We ran optB88-vdW//rev-vdW-DF2 on Co–CH3CH(CH2)NC(CH3)NCH(CH3)CH3 bond cleavage in adsorbed Co(CH3CH(CH2)NC(CH3)NCH(CH3)CH3) on Co(0001), with both fragments staying adsorbed (remark: this method puts whole depositions too far uphill) and found that its reaction energy (each species adsorbed separately) is 0.10 eV.

When the reaction MoO2(HBr)(NH2)* → MoO2(NH2)* + HBr* on Mo/N-terminated β-Mo2N(001) is calculated with RPBE//rev-vdW-DF2 (remark: this method puts whole depositions too far uphill), the reaction energy (each species adsorbed separately) is -0.06 eV.

When *SiHF3 → *SiHF2 + *F over Mo(111) is calculated with r2SCAN+rVV10//rev-vdW-DF2 (remark: not checked against measurements), the reaction energy (each species adsorbed separately) is -1.98 eV.

We ran rev-vdW-DF2 on decomposition of surface-bound Ir(cyclo-CCHCHCHCH) to adsorbed Ir and adsorbed cyclo-CCHCHCHCH on iridium (111) (remark: this method puts whole depositions too far uphill) and found that its reaction energy (each species adsorbed separately) is 0.56 eV.

When the reaction HfCl4 → HfCl3* + Cl* (dissociative adsorption) on adsorbate-free β-Si3N4(0001) (1.50 nm² surface cell) is calculated with ωB97M-V//r2SCAN+rVV10 (remark: not checked against measurements; other bonds change too), the reaction energy (from the separated reactants to the product) is -6.04 eV.

When the reaction CCHCHCCCHO* → CCHCHCCCO* + H* on Rh(211) is calculated with RPBE//rev-vdW-DF2 (remark: not checked against measurements), the reaction energy (each species adsorbed separately) is 0.14 eV.

We ran r2SCAN+rVV10 on the reaction Si-H + H2S → Si-SH + H2 of one molecule with one Si-H bond in amorphous SiN:H network in which H makes up 20% of the atoms (Si44N62H26 cell) (one representative scissile bond of 1.48 Å, first coordination shells: 1 H and 3 N around the attacked Si, 1 Si around the leaving H) (remark: this method missed its lab check on reaction energies; the glass is a bond-switching model) and found that its reaction energy (from the free gas and the empty glass, with the by-product removed to the gas, negative if favourable) is -0.18 eV.

When the reaction SiCl4 → SiCl3* + Cl* (opening one of the surface's Si-Si bonds) on H-passivated Si(100)-2×1 with each dimer atom bonded to one H (1.18 nm² supercell) is calculated with optB88-vdW//r2SCAN+rVV10 (remark: not checked against measurements; other bonds change too), the reaction energy (from the separated reactants to the adsorbed products) is -0.40 eV.

When the reaction O-[C4H12NSi]* + Zr(NMe2)4 → O-Zr(NMe2)3* + [C4H12NSi]NMe2 (Zr(NMe2)4 = tetrakis(dimethylamido)zirconium) at a full inhibitor layer of bis(dimethylamino)dimethylsilane (bound by SiMe2(NMe2)2 + H* → SiC4H12N* + C2H7N; 2.1 per nm²) on amorphous SiO2 with 4.1 OH per nm² (1.45 nm² cell) is calculated with rev-vdW-DF2//r2SCAN+rVV10 (remark: not checked against measurements; one patch of a glass that a learned potential made; the slab has a lower form), the reaction energy (from the separated reactants to the adsorbed products) is 0.49 eV and the reaction energy (from the separated reactants to the separated products) is -0.23 eV.

We ran optB88-vdW//rev-vdW-DF2 on the reaction RuCl4* + SiCl3* → RuCl3* + SiCl4* on Ru/Si-terminated CsCl-type RuSi(110) (remark: this method puts whole depositions too far uphill) and found that its reaction energy (each species adsorbed separately) is 0.98 eV.

When the reaction Ti(N(CH3)2)2Cl2* + AlH3* → Ti(N(CH3)2)2Cl* + AlH3Cl* on Al-terminated γ-TiAl(110) is calculated with r2SCAN+rVV10//rev-vdW-DF2 (remark: this method puts whole depositions too far uphill; a bond is so stretched that an adsorbate may be little more than its pieces; the slab's lower magnetic state isn't used), the reaction energy (each species adsorbed separately) is -0.40 eV.

We ran rev-vdW-DF2 on Si3H8* → SiH3SiHSiH3* + H* on Si-terminated C54-TiSi2(111) with 10.3 Cl/nm² preadsorbed (surface cell area 1.36 nm²) (remark: not checked against measurements; the surface itself rearranges; the layer rearranges into a lower form than its reference; an adsorbed state may be short-lived; it may split as it lands; the layer rearranges into a higher form than its reference, and a lower one may exist; the layer has a lower arrangement that the search missed; may include a further rebuilding of the surface) and found that its reaction energy (each species adsorbed separately) is 0.18 eV.

We ran r2SCAN+rVV10//rev-vdW-DF2 on H atom transfer from adsorbed CH3CC to the Si-terminated (112) surface of tetragonal MoSi2, leaving CH2CC* (remark: not checked against measurements; the surface itself rearranges) and found that its reaction energy (each species adsorbed separately) is 0.41 eV.

We ran optB88-vdW//rev-vdW-DF2 on scission of surface-bound CH2CH into surface-bound CH2 and CH on the Co/Si termination of CoSi(100) (remark: not checked against measurements) and found that its reaction energy (each species adsorbed separately) is 0.69 eV.

When CH2C(C)CH* decomposition to CH2CC* and CH* over the N-terminated (10-11) facet of epsilon-TaN is calculated with r2SCAN+rVV10//rev-vdW-DF2 (remark: not checked against measurements), the reaction energy (each species adsorbed separately) is -1.44 eV.

When the reaction SiH3SiH* → SiH3* + SiH* on Si-terminated MnP-type RhSi(011) (axes b < a < c) is calculated with rev-vdW-DF2 (remark: not checked against measurements), the reaction energy (each species adsorbed separately) is -0.40 eV.

We ran RPBE//rev-vdW-DF2 on the surface reaction CH2C* + O* ⟶ CHC* + OH* on the Ni(111) slab (remark: not checked against measurements) and found that its reaction energy (each species adsorbed separately) is 0.34 eV.

When the etch step (*Ge)(*GeH)(*Si)Si(OH) + HBr(g) → (*Ge)(*GeH)SiBr(OH) + *SiH (HBr breaking the Si-Si back bond) on (OH + H)/Si0.5Ge0.5(100) (one Si–OH and one Ge–H per dimer, alternate sides of the row) (scission of the 2.36 Å bond at the Si center initially coordinated by one O (1.66 Å), one Si (2.36 Å) and two Ge (2.40, 2.47 Å), 1.22 nm² cell) is calculated with RPBE//r2SCAN+rVV10 (remark: not checked against measurements; one random arrangement of the alloy; other bonds change too), the reaction energy (from the separated reactants to the product) is -0.11 eV.

We ran HSE06-D3(BJ)//r2SCAN+rVV10 on the reaction H* + Cl* → HCl(g) (recombinative desorption) at neighbouring atoms of two dimers in one row (Ge-H and Sn-Cl) on Ge(001)-(2×1), bare except at the reaction site (2.56 nm² surface cell) (remark: not checked against measurements) and found that its reaction energy (to the separated products) is 1.58 eV, its reaction energy (to the adsorbed products, before desorption) is 1.22 eV and its desorption energy of the gaseous product is 0.36 eV.

We ran rev-vdW-DF2 on the reaction Al(N(CH3)2)F* → AlF* + N(CH3)2* on Al/Ir-terminated IrAl(110) (remark: this method puts whole depositions too far uphill) and found that its reaction energy (each species adsorbed separately) is 0.47 eV.

When the reaction Ta-O + HF → Ta-F + H-O of one molecule with one Ta-O bond in amorphous Ta2O5 network (mean value for 3 representative bonds) is calculated with r2SCAN on r2SCAN+rVV10 geometries (remark: the same calculation in r2SCAN+rVV10 missed its lab check on reaction energies; a learned potential made the glass; the search is unsure in glasses with a metal; many such bonds gave no path; at some sites the attacked bond doesn't fully break), the reaction energy (from the free gas and the empty glass, negative if favourable) is 0.46 eV.

When the reaction OH* → O* + H* (decomposition of an adsorbed fragment; the group's H moves to a surface N atom that is three or more bonds from its site, and its O atom bonds to a surface Ga atom that is two bonds from its site) at two bonded surface atoms (Ga-OH and N-H) on otherwise clean GaN(11-20) (1.14 nm² cell) is calculated with rev-vdW-DF2//r2SCAN+rVV10 (remark: not checked against measurements), the reaction energy is 1.17 eV.

We ran PBE0-D3(BJ) on r2SCAN+rVV10 geometries on the reaction Si-O + HF → Si-F + H-O of one molecule with one Si-O bond in FSG dielectric (SiOF) with [F] = 7 at.% (Si36F8O68) (representative scissile bond of 1.62 Å, attacked Si center 4-fold coordinated by O, departing O 2-fold by Si with a bond angle of 150°) (remark: the same calculation in r2SCAN+rVV10 missed its lab check on reaction energies; the glass is a bond-switching model) and found that its reaction energy (from the free gas and the empty glass, negative if favourable) is 0.02 eV.

We ran r2SCAN+rVV10//rev-vdW-DF2 on SiI3N(C(CH3)(NCH(CH3)2))(CH(CH3)2)* → iPr-amd* + SiI3* on the Ni/Si-terminated NiSi(111) surface (iPr-amd: N,N'-diisopropylacetamidinate) (remark: not checked against measurements; a lower, chelated state may have been missed) and found that its reaction energy (each species adsorbed separately) is -2.67 eV.